## ordered Cs0.5Rb0.5O (Imm2)
hybrid DFT (HSE06) results
ΔH_f: -1.00 eV/atom

## Ti4Ru4C3N (I4mm)
BEEF-vdW results
ΔH_f: -0.65 eV/atom

## K2Mg3SiP4 (C222)
PET-OMat-S (machine-learned potential) results
ΔH_f: -0.57 eV/atom

## Rb2SrCdCl6 (Fm-3m)
DFT (r2SCAN) results
ΔH_f: -2.16 eV/atom